a free-standing (001) film of 2 cation layers cut from polar orthorhombic (Pca21) ZrO2, polar axis c, with 1 × (OH⁻ added on the positive face and H⁺ added on the negative face) per 27 Å² cell by LDA on r²SCAN+rVV10 geometries (remark: not checked against measurements; it may have no barrier to the lower form; rough, as the bare film leaves this phase; only metastable) => energy change from the bare film (per pair of charges put on the faces, taking up H2O, negative if favorable) -1.339 eV
free-standing HfO2 slab (parent phase: tetragonal P42/nmc, orientation: (001), cation layers: 4), top and bottom surfaces each with 2 H2O added per 25 Å², Miller indices of the 3.6 × 3.6 × 5.2 Å cell by r²SCAN+rVV10 (remark: this method missed its lab check; the film left that phase as it relaxed, and what it became depends on the search) => energy change from the bare film (per H2O taken up, negative if favorable) -1.594 eV
substrate-free Hf0.5Zr0.5O2 film with a thickness of 8 cation layers, cut parallel to the (101) plane of the polar Pca21 crystal, polar c axis, layer-by-layer Hf/Zr ordering, 3 adsorbed H2O per face per 37 Å² surface unit cell by PBEsol on r²SCAN+rVV10 geometries (remark: the same calculation in r2SCAN+rVV10 missed its lab check; includes the effect of the field from its faces' net charge; it may have no barrier to the lower form; only metastable) => energy change from the bare film (per H2O taken up, negative if favorable) -1.402 eV